HSE06 run on rhombohedral LaNiCu2 (R-3m, no. 166) finished: calculated band gap Eg = 0.00 eV
r²SCAN+rVV10 run on tetragonal Y3Ru2Au (P4/mmm, no. 123) (remark: doubtful) finished: electronic DOS in a window of about ±0.2 eV centered on the Fermi energy = 0.508 states/eV per atom